Computed values

compound	space group	method	net magnetization [Bohr magnetons per atom]
Ba2Zr2O5	P4/mmm	r2SCAN	0.0
BiMg₂O₆As	Cmcm, #63	r2SCAN	0.0
Sn₄Zr₅	P6₃/mcm, #193	r2SCAN	0.0
Ni3RuGe4	Pm	r2SCAN	0.0